Simulation summary

Calculations on free holes in CuInZrS3 (Cmcm, No. 63) with HSE06 + spin-orbit coupling yield a highest power factor over relaxation time (300 K) of 7.0 ×10¹⁰ W/(m K² s), a highest power factor over relaxation time (600 K) of 19 ×10¹⁰ W/(m K² s) and a highest power factor over relaxation time (900 K) of 31 ×10¹⁰ W/(m K² s). Calculations on Na14Mn2O9 (P-3, No. 147) (at 300 kelvin) with r2SCAN+U yield a frequency below which heat is carried (50%) of 59 cm-1 and a frequency below which heat is carried (90%) of 122 cm-1. Calculations on electrons in Ba2YAg5S6 (C2/m) with r2SCAN + spin-orbit coupling yield a Seebeck coefficient at 600 K (doping 1e+18 per cm³) of -539 μV/K, a Seebeck coefficient at 600 K (doping 1e+19 per cm³) of -343 μV/K, a Seebeck coefficient at 600 K (doping 1e+20 per cm³) of -164 μV/K and a Seebeck coefficient at 600 K (doping 1e+21 per cm³) of -37 μV/K. With DFT (r2SCAN), we obtain for tantalum arsenide (I4_1md, No. 109) a mean phonon frequency of 185 cm-1, a Debye temperature of the mean phonon frequency of 355 K, a widest phonon gap of 26 cm-1, a zero point energy of 34.4 meV/atom and an isochoric specific heat at 298 K of 0.181 J/(g K).